- an isolated pair of neutral Al and Ar atoms, lowest electronic state found, spin-unrestricted: scalar-relativistic r²SCAN mean-square total spin ⟨S²⟩ at a distance of 0.9 Å 0.83, mean-square total spin ⟨S²⟩ at a distance of 1 Å 0.79, mean-square total spin ⟨S²⟩ at a distance of 1.1 Å 0.78, mean-square total spin ⟨S²⟩ at a distance of 1.2 Å 0.77, mean-square total spin ⟨S²⟩ at a distance of 1.3 Å 0.77, mean-square total spin ⟨S²⟩ at a distance of 1.4 Å 0.77
- dehydrated a-SiO₂ (strained, exposed Si sites, 1.4 free OH nm⁻²), surface O atom (bonded to H and Si; 0.8 Å below the adsorbate-free surface's top heavy atom) beside reacted hexafluoroacetylacetone (enol) (split into C5HF6O2 (on Si) and H (on O)), at a coverage of 0.69/nm²: r²SCAN ΔSCF on r²SCAN+rVV10 geometries (remark: its lab check passed, but had no case like this; one small patch, and a learned potential made the glass; the surface is metastable, as it has a lower form; other products may be lower) O 1s XPS peak position on a binding-energy scale zeroed at the adsorbate-free surface's vacuum level and calibrated with one measured line 538.28 eV, O 1s CLS relative to the substrate component 0.11 eV, O 1s initial-state shift vs. the substrate line -0.42 eV, final-state term of ΔEB(O 1s) relative to the substrate peak 0.53 eV
- gas-phase dissociation Si(OH)(OEt) → Si(OH) + OEt: ωB97M-V//ωB97X-D3(BJ) (remark: not checked against measurements; a structure keeps a stray imaginary mode) 0 K bond dissociation energy 4.81 eV
- bulk solid SiCl₄, P21/c molecular solid, 4 f.u. in each primitive cell, hypothetical packing borrowed from the analogous germanium compound: r²SCAN+rVV10//rev-vdW-DF2 (remark: the same calculation in rev-vdW-DF2 missed its lab check on differences between like compounds) static-lattice sublimation energy 48.5 kJ mol⁻¹, Δ_subH at 298 K 43.5 kJ mol⁻¹
- Si(001)-(2×1) with all other surface sites capped by H, reaction Cl* + H* → HCl(g) (recombinative desorption) at neighbouring atoms of two dimers in one row (Si-Cl and Si-H), periodic surface cell, 2.36 nm²: r²SCAN+rVV10 zero-point vibrational energy (ZPVE) correction to the reaction energy for forming the separated products -0.08 eV
- monoclinic ZrO2 (P21/c), Ag on Zr's site, in its lowest form at each charge: HSE06 (remark: the supercell may bias an open shell's anisotropy; not checked against measurements) change in charged-state formation energy at EF = VBM, q = -2, hydrostatic ΔV/V = -1.5% 124 meV, change in charged-state formation energy at EF = VBM, q = -2, hydrostatic ΔV/V = +1.5% -116 meV, change in defect formation energy at -2% biaxial strain in the (001) plane for charge state -2, with the Fermi level at the VBM 553 meV, change in defect formation energy at +2% biaxial strain in the (001) plane for charge state -2, with the Fermi level at the VBM -434 meV, change in defect formation energy at -1% strain under uniaxial stress along [100], charge state -2, Fermi level at the VBM 80 meV, change in defect formation energy at +1% strain under uniaxial stress along [100], charge state -2, Fermi level at the VBM -89 meV
- Ru (P63/mmc), Al on Ru's site, 96-site supercell: r2SCAN second principal value P2 of the elastic dipole tensor 0.2 eV, greatest principal value of the double-force tensor 3.9 eV
- amorphous InGaZnO4, O atom (neighbours In at 2.05 Å (which has 5 O), In at 2.06 Å (5 O), In at 2.19 Å (6 O)), defect-free, quenched sample 4, 1 eV broadening, energy scale calibrated to ZnO's measured peak: r²SCAN with half a core hole (remark: such values missed their lab check; a learned potential made the glass) X-ray absorption onset E_onset at the O K edge (0.25 Mb criterion) 530.93 eV, center of mass of the O K-edge XAS spectrum between 528 and 548 eV 538.43 eV, oxygen K-edge absorption peak energy (1st of 2 peaks) 533.2 eV, O K-edge NEXAFS peak energy (2nd peak out of 2) 537.3 eV
- C at the bcc Mo Σ5 (210)[001] symmetric tilt GB, areal solute density 1/0.89 nm⁻²: r2SCAN (remark: not checked against measurements) surface segregation energy from an interstitial site in bulk Mo, solute at its most stable site on either fracture surface (negative if bound) -2.52 eV
- interstitial H in a stack of orthorhombic Hf0.5Zr0.5O2 between W(001) electrodes, 1.5 Å from the electrode's outer plane at interface 2, 7.5×10¹³ per cm²: r2SCAN (remark: one site in one model) Bader charge transfer from defect to electrode, in electrons gained by the electrode -0.41, shortest bond distance from the H atom, to a neighboring W 1.81 Å, QTAIM atomic charge of H -0.59 e
- clean RuAl(110) surface, surface Ru atom (bonded to 6 Al and 4 Ru, and to P of the adsorbate; 0.1 Å above the adsorbate-free surface's top heavy atom) beside intact adsorbed PH3, at a coverage of 1.00/nm²: r²SCAN ΔSCF on r²SCAN+rVV10 geometries (remark: its lab check passed, but had no case like this; its calibration, in a metal, may not carry over; at best metastable, as a reacted form is lower) Ru 3d5/2 core-level binding energy relative to EF (calibrated against one experimental peak) 278.95 eV
- amorphous Al2O3 with 7.2 OH per nm², Br atom (bonded to Hf; one of 3 alike) of intact adsorbed HfBr4, coverage 0.90 per nm²: PBEsol ΔSCF on r²SCAN+rVV10 geometries (remark: its lab check passed, but had no case like this; one small patch, and a learned potential made the glass; the surface is metastable, as it has a lower form; a bond of the surface opens) Br 3d5/2 XPS peak position on a binding-energy scale zeroed at the adsorbate-free surface's vacuum level and calibrated with one measured line 73.23 eV
- single Ir adatom at a B-type step on Ir(111) with Sn in every other edge site: transition-state theory on RPBE with r²SCAN+rVV10's prefactor (remark: the same calculation in r2SCAN+rVV10 missed its lab check on barriers; the adatom is metastable, as it's lower once it enters or rearranges the surface; the added element's arrangement is assumed) interlayer mass-transport rate per path, hopping mechanism, downward, at 25 °C 0.052 s⁻¹, interlayer mass-transport rate per path, hopping mechanism, downward, at 100 °C 27 s⁻¹, interlayer mass-transport rate per path, hopping mechanism, downward, at 250 °C 33000 s⁻¹, interlayer mass-transport rate per path, hopping mechanism, downward, at 400 °C 1.7e+06 s⁻¹
- InP (110) surface, bare before adsorption, with 2.7 × 10¹⁴ Cl atoms/cm² adsorbed, removal of one surface atom as InCl3(g), 1.47 nm^2 surface supercell: r²SCAN+rVV10 (remark: not checked against measurements; a rebuilt layer, which a real surface needn't reach; an upper bound) energy of removal at the most favourable site found, using surface ligands where any are needed 4.53 eV
- the product complex of the gas-phase ligand exchange AlH(CH3)2 + AlCl3 → AlH(CH3)Cl + Al(CH3)Cl2, singlet: ωB97M-V//ωB97X-D3(BJ) (remark: not checked against measurements) H_rel (298 K, separated reactants as zero) -155.4 kJ mol⁻¹
- single gas-phase pair of neutral Hf and Os atoms, lowest-lying electronic state obtained: scalar-relativistic r²SCAN E_HOMO at R = 1 Å -3.21 eV, E_HOMO at R = 1.1 Å -3.26 eV, E_HOMO at R = 1.2 Å -3.34 eV, E_HOMO at R = 1.3 Å -3.47 eV, E_HOMO at R = 1.4 Å -3.66 eV, E_HOMO at R = 1.5 Å -3.88 eV
- hafnium orthosilicate (HfSiO₄) (I4₁/amd, #141), oxygen vacancy, net spin moment: 1 μB for charge +1, 0 μB for charge 0: HSE06 (remark: one charge is never the lowest (negative U); such values missed their lab check) E_rel (q = +1, from the q = 0 geometry) 1.45 eV, Huang–Rhys factor S for relaxation in charge state +1 from the geometry of charge state 0 42, effective phonon energy ħΩ in charge state +1, along the +1/0 configuration coordinate 29 meV, E_rel (q = 0, from the q = +1 geometry) 1.47 eV, Huang–Rhys factor S for relaxation in charge state 0 from the geometry of charge state +1 40, effective phonon energy ħΩ in charge state 0, along the +1/0 configuration coordinate 31 meV
- breaking of the silicon-silicon bond in Si(OH)₃-SiH₃ (a molecular model of silicon) by the OH⁻ ion in water, 4 additional explicit water molecules, 1 M etchant, associative mechanism: ωB97M-V/C-PCM//B3LYP-D4 (remark: this method missed its lab check) G(reactant complex) − G(separated reactants) at 25 °C -25.1 kJ mol⁻¹, G(TS1) − G(separated reactants) for Si–O formation at 25 °C 28.0 kJ mol⁻¹, relative Gibbs energy of the intermediate adduct (25 °C, separated reactants taken as zero) 9.0 kJ mol⁻¹, TS2 free energy referenced to the infinitely separated reactants (Si–Si bond rupture and H transfer, 25 °C) 15.3 kJ mol⁻¹, ΔG(separated reactants → product complex) at 25 °C -123.2 kJ mol⁻¹
- β-Si3N4 (P63/m), Au on Si's site, net spin 1 μB at charge 0 and 0 μB at charge -1: DD-r²SCAN (remark: the spin is unsure; such barriers missed their lab check, and real ones can be far lower) Marcus barrier for hole capture in charge state -1 0.50 eV
- La₃B₂N₄ (Immm, #71), structure optimized with r2SCAN, axes chosen so that c > b > a: PBEsol ballistic conductance per unit area across the (111) plane 0.195 ×10¹⁵ S/m²
- 2×2-reconstructed InN(0001) surface with N adatoms and H coverage, reaction H* + H* → H2(g) (recombinative desorption) at an adatom and the nearest rest atom (N-H and In-H), periodic surface cell, 1.30 nm²: transition-state theory on rev-vdW-DF2//r²SCAN+rVV10 (remark: r2SCAN+rVV10 missed its lab check on barriers) decadic logarithm of the kinetic constant for passing over the barrier, k in s⁻¹, at 400 °C -4.6, decadic logarithm of the kinetic constant for passing over the barrier, k in s⁻¹, at 550 °C -1.3, decadic logarithm of the kinetic constant for passing over the barrier, k in s⁻¹, at 700 °C 1.0
- gas-phase reaction SiH3(tBu) → SiH4 + Me2C=CH2: transition-state theory on ωB97M(2)//PBE0-D3(BJ) (remark: not checked against measurements) log10 of the high-pressure-limit unimolecular rate constant k∞ in s⁻¹ at 200 °C -27.4, log10 of the high-pressure-limit unimolecular rate constant k∞ in s⁻¹ at 300 °C -20.3, log10 of the high-pressure-limit unimolecular rate constant k∞ in s⁻¹ at 400 °C -15.3
- amorphous In-Ga-Zn oxide (In:Ga:Zn = 2:3:1), O atom (neighbours Ga at 1.90 Å (which has 5 O), Ga at 1.99 Å (5 O), In at 2.22 Å (6 O), In at 2.37 Å (6 O)), defect-free, quenched sample 2: LAK ΔSCF on r²SCAN geometries (remark: not checked against measurements; a learned potential made the glass) ΔBE(O 1s) relative to the O mean in the defect-free film 0.56 eV
- single gas-phase pair of neutral O and S atoms, lowest electronic state found, classical scattering, repulsive part of the potential, vs. center-of-mass energy: scalar-relativistic Hartree-Fock (remark: not checked against measurements) transport cross section at 100 eV 2.01 Å², transport cross section at 300 eV 1.18 Å², transport cross section at 1000 eV 0.486 Å², transport cross section at 3000 eV 0.193 Å²